Simulation summary

Q: What does r2SCAN+rVV10 give for I adsorbed on clean Ir(100), coverage 13.6 nm⁻² (lateral cell area of 1.18 nm²) (remark: a rebuilt layer, which a real surface needn't reach; this method missed its lab check on level shifts)?
A: The work function Φ is 5.81 eV and the work function shift with respect to the unmodified surface is 0.08 eV.

Task: estimate the RPBE on rescaled PBEsol geometries result for an isolated [100] wire in vacuum, 1 nm in diameter, of cubic Ni (Fm-3m) (26 atoms per unit cell) (remark: this method missed its lab check on elements' work functions).
Answer: work function 4.31 eV